Computed values

- Li₈PtO₆ (lithium platinum oxide) (space group R3̄), electrons: HSE06 + spin-orbit coupling peak thermoelectric power factor per relaxation time at 300 K 18 ×10¹⁰ W/(m K² s), peak thermoelectric power factor per relaxation time at 600 K 28 ×10¹⁰ W/(m K² s), peak thermoelectric power factor per relaxation time at 900 K 28 ×10¹⁰ W/(m K² s)
- CuSrSF (space group P4/nmm), holes: HSE06 + spin-orbit coupling thermoelectric power at 600 K and a carrier density of 1e+18 cm⁻³ 710 uV/K, thermoelectric power at 600 K and a carrier density of 1e+19 cm⁻³ 511 uV/K, thermoelectric power at 600 K and a carrier density of 1e+20 cm⁻³ 313 uV/K, thermoelectric power at 600 K and a carrier density of 1e+21 cm⁻³ 118 uV/K
- ordered SiSe₁.₅S₀.₅ (space group Cm): r2SCAN and r2SCAN+rVV10 maximum Pockels coefficient r_max 0.54 pm/V, largest EO figure of merit n³r 4.60 pm/V, maximum n³r/ε with ε along the applied field 1.02 pm/V
- SrCu₃Sn₄O₁₂ (strontium copper tin oxide) (space group Im3̄): r2SCAN vibrational Helmholtz energy A_vib at 50 K 65 meV/atom, vibrational Helmholtz energy A_vib at 100 K 64 meV/atom, vibrational Helmholtz energy A_vib at 200 K 55 meV/atom, vibrational Helmholtz energy A_vib at 298 K 39 meV/atom, vibrational Helmholtz energy A_vib at 600 K -47 meV/atom, vibrational Helmholtz energy A_vib at 1000 K -216 meV/atom